Crystal & Symmetry & System & Method & Result \\
\hline
Mn$_{2}$Pd$_{9}$Sb & P4/mmm & (100) face & r²SCAN & γ$_{surf}$ 1.6 J m⁻² \\
KYTe$_{2}$ & R$\bar{3}$m & temperature: 300, mass of: K, mass: 133.0 & Boltzmann equation in r2SCAN, with K's mass set to 133 & relative coherence contribution to the lattice thermal conductivity at 300 K (BTE, r2SCAN, one element's mass changed) 2.93 %; four-phonon contribution to the total scattering rate of heat-carrying phonons at 300 K with one element's mass modified (BTE, r2SCAN) 12.2 %; phonon MFP at 50% κ$_{L}$ accumulation at 300 K from the r2SCAN BTE with the atomic mass of one element modified 13.0 nm; κ$_{L}$ along a at 300 K (BTE, r2SCAN, one element's mass modified) 2.30 W/mK; κ$_{l}$,b (300 K, BTE, r2SCAN, mass substitution on one element) 2.30 W/mK; κ$_{L}$ along c at 300 K (r2SCAN BTE, mass of one atomic species changed) 1.53 W/mK \\
HfZn$_{2}$Ga & P4/mmm & - & r2SCAN+rVV10 & net magnetic moment μ 0.0 μ_B/atom \\
double perovskite NiMnSc$_{2}$O$_{6}$ & - & - & r2SCAN+U & volume per atom 10 Å³/atom \\